Simulation summary

Crystal, Space group, Theory, Theoretical band gap in the photodiode [eV]
tetragonal SiS2, I-42d, "HSE06, without spin-orbit coupling", 4.28
ZnSn2O5, Cmcm, "HSE06, with r2SCAN's spin-orbit correction", 2.82